## VCu3Zn2 (space group No. 123)
r²SCAN results
magnitude of the Zn quadrupole coupling constant: 2.74 MHz
highest-frequency Zn NQR line: 0.822 MHz

## Mn2HfGe4O12 (space group No. 125)
r²SCAN+U results
magnitude of the Hf quadrupole coupling constant: 1308 MHz
highest-frequency Hf NQR line: 280 MHz
main component V_zz of the EFG tensor at Ge: -7.91 ×10²¹ V/m²
EFG asymmetry (Ge): 0.53
magnitude of the Ge quadrupole coupling constant: 37.5 MHz
highest-frequency Ge NQR line: 6.10 MHz

## Zr2Pd2Au (space group No. 63)
r²SCAN results
magnitude of the Pd quadrupole coupling constant: 63.4 MHz
highest-frequency Pd NQR line: 18.8 MHz

## LuMnSi (space group No. 62)
r²SCAN results
magnitude of the Mn quadrupole coupling constant: 17.9 MHz
highest-frequency Mn NQR line: 4.98 MHz
main component V_zz of the EFG tensor at Si: 1.44 ×10²¹ V/m²
EFG asymmetry (Si): 0.59

## Ba2ZnSbP (space group No. 11)
r²SCAN+rVV10 results
magnitude of the Sb quadrupole coupling constant: 143 MHz
highest-frequency Sb NQR line: 39.3 MHz
main component V_zz of the EFG tensor at P: -3.63 ×10²¹ V/m²
EFG asymmetry (P): 0.92

## LaSe2S (space group Cmcm)
r²SCAN+rVV10 results
magnitude of the S quadrupole coupling constant: 2.67 MHz
highest-frequency S NQR line: 1.34 MHz

## CoInGaO4 (space group Imma)
r²SCAN+U results
magnitude of the In quadrupole coupling constant: 45.5 MHz
highest-frequency In NQR line: 7.08 MHz
main component V_zz of the EFG tensor at Ga: -1.36 ×10²¹ V/m²
EFG asymmetry (Ga): 0.76
magnitude of the Ga quadrupole coupling constant: 5.61 MHz
highest-frequency Ga NQR line: 3.07 MHz

## Ni(N2H4)3(NO3)2 (space group P-3c1)
r²SCAN+rVV10 results
magnitude of the O quadrupole coupling constant: 13.3 MHz
highest-frequency O NQR line: 3.61 MHz

## Sc2PdZn6 (space group No. 12)
r²SCAN results
magnitude of the Pd quadrupole coupling constant: 27.0 MHz
highest-frequency Pd NQR line: 7.84 MHz

## SrSbSe2F (space group P4/nmm)
r²SCAN+rVV10 results
magnitude of the Sb quadrupole coupling constant: 222 MHz
highest-frequency Sb NQR line: 66.6 MHz
main component V_zz of the EFG tensor at F: 0.56 ×10²¹ V/m²
EFG asymmetry (F): 0.00

## La4RuPd (space group No. 15)
r²SCAN results
magnitude of the Pd quadrupole coupling constant: 75.6 MHz
highest-frequency Pd NQR line: 20.4 MHz

## Ca2Cu4Zn3Al (space group No. 115)
r²SCAN results
magnitude of the Al quadrupole coupling constant: 4.73 MHz
highest-frequency Al NQR line: 1.42 MHz

## BaNi2Cu (space group No. 166)
r²SCAN results
magnitude of the Ni quadrupole coupling constant: 11.9 MHz
highest-frequency Ni NQR line: 5.97 MHz
main component V_zz of the EFG tensor at Cu: 5.08 ×10²¹ V/m²
EFG asymmetry (Cu): 0.00
magnitude of the Cu quadrupole coupling constant: 27.0 MHz
highest-frequency Cu NQR line: 13.5 MHz

## Rb2CrI2Cl2 (space group Cmce)
r²SCAN+U+rVV10 results
magnitude of the Cr quadrupole coupling constant: 15.0 MHz
highest-frequency Cr NQR line: 7.58 MHz
main component V_zz of the EFG tensor at I: 24.2 ×10²¹ V/m²
EFG asymmetry (I): 0.15
magnitude of the I quadrupole coupling constant: 403 MHz
highest-frequency I NQR line: 120 MHz

## MoSb (space group No. 129)
r²SCAN+rVV10 results
magnitude of the Sb quadrupole coupling constant: 193 MHz
highest-frequency Sb NQR line: 57.8 MHz

## Ti2Ni2Zn3 (space group No. 166)
r²SCAN results
magnitude of the Ni quadrupole coupling constant: 0.306 MHz
highest-frequency Ni NQR line: 0.153 MHz

## AgCdScBr6 (space group No. 163)
r²SCAN+rVV10 results
magnitude of the Sc quadrupole coupling constant: 0.550 MHz
highest-frequency Sc NQR line: 0.118 MHz
main component V_zz of the EFG tensor at Br: -18.6 ×10²¹ V/m²
EFG asymmetry (Br): 0.37
magnitude of the Br quadrupole coupling constant: 139 MHz
highest-frequency Br NQR line: 70.9 MHz

## SrAlO(BO3) (space group No. 56)
r²SCAN results
magnitude of the Al quadrupole coupling constant: 8.96 MHz
highest-frequency Al NQR line: 2.60 MHz
main component V_zz of the EFG tensor at B: 2.61 ×10²¹ V/m²
EFG asymmetry (B): 0.19
magnitude of the B quadrupole coupling constant: 2.57 MHz
highest-frequency B NQR line: 1.29 MHz

## CsSbH2Br8 (space group No. 2)
r²SCAN+rVV10 results
magnitude of the Sb quadrupole coupling constant: 31.2 MHz
highest-frequency Sb NQR line: 8.91 MHz
main component V_zz of the EFG tensor at H: 1.51 ×10²¹ V/m²
EFG asymmetry (H): 0.02
magnitude of the H quadrupole coupling constant: 0.105 MHz
highest-frequency H NQR line: 0.079 MHz

## LaNi3Al9 (space group R32)
r²SCAN results
magnitude of the Ni quadrupole coupling constant: 2.77 MHz
highest-frequency Ni NQR line: 1.39 MHz

## C2H5NaO6P2Zn (space group No. 14)
r²SCAN+rVV10 results
magnitude of the Zn quadrupole coupling constant: 7.31 MHz
highest-frequency Zn NQR line: 2.06 MHz

## CuInSiS4 (space group No. 82)
r²SCAN results
magnitude of the In quadrupole coupling constant: 40.3 MHz
highest-frequency In NQR line: 6.72 MHz
main component V_zz of the EFG tensor at Si: 0.50 ×10²¹ V/m²
EFG asymmetry (Si): 0.00
main component V_zz of the EFG tensor at S: -11.3 ×10²¹ V/m²
EFG asymmetry (S): 0.63

## CaCuTi(PO4)3 (space group No. 161)
r²SCAN results
magnitude of the Cu quadrupole coupling constant: 5.08 MHz
highest-frequency Cu NQR line: 2.54 MHz
main component V_zz of the EFG tensor at Ti: -0.195 ×10²¹ V/m²
EFG asymmetry (Ti): 0.00
magnitude of the Ti quadrupole coupling constant: 1.17 MHz
highest-frequency Ti NQR line: 0.250 MHz

## Na3AlCr2Se6 (space group No. 12)
r²SCAN results
magnitude of the Cr quadrupole coupling constant: 2.17 MHz
highest-frequency Cr NQR line: 1.08 MHz